First-principles data

With r²SCAN+rVV10, we obtain for PdBa$_{3}$O in C2/c, #15 an electric field gradient V$_{zz}$ at O of 0.64 ×10²¹ V/m², an EFG asymmetry (O) of 0.55, an absolute value of the nuclear quadrupole coupling constant of oxygen of 0.396 MHz and a highest nuclear quadrupole resonance frequency of oxygen of 0.113 MHz.

With r²SCAN+rVV10, we obtain for Na$_{4}$Sb$_{3}$AsSe$_{8}$ in R$\bar{3}$m, #166 an E$_{hull}$ of 40 meV atom⁻¹, an E$_{coh}$ of 3.03 eV per atom, a mass density of 4.88 g cm⁻³ and a formation enthalpy with spin-orbit coupling of -0.677 eV per atom.

Calculations on Ni$_{2}$La$_{3}$Ge$_{4}$ in C2/m, #12 with r²SCAN yield a plasma frequency ω$_{p}$ of 2.39 eV, an RMS Fermi velocity of 2.84 ×10⁵ m/s, a ρ$_{0}$ × λ of 27.1 ×10⁻¹⁶ Ω m², a minimum plasma frequency of 1.57 eV, a largest intraband plasma frequency of 2.77 eV and a ρ × λ (best axis) of 20.2 ×10⁻¹⁶ Ω m².

With r²SCAN+rVV10, we obtain for RbTlZn2Br6 in C2/c an E$_{hull}$ of 51 meV atom⁻¹, an E$_{coh}$ of 2.72 eV per atom, a mass density of 4.26 g cm⁻³ and a formation enthalpy with spin-orbit coupling of -1.153 eV per atom.